formula & case & functional & remark & IR intensity per cell with the field normal to the surface [km/mol] \\
\hline
amorphous SiO2 with 4.1 OH per nm² & band of the O-H stretch of weakly hydrogen-bonded OH bonded to Hf and Si (one mode per cell) at the reacting site before the step (O)2HfCl2* + H2O → (O)2HfCl(OH)* + HCl (earlier: HfCl4 binds at O-H and loses Cl as HCl, then the grafted group loses Cl as HCl to another O-H), 1.5 nm² cell & PBEsol & not checked against measurements; one small patch, and a learned potential made the glass & 42 \\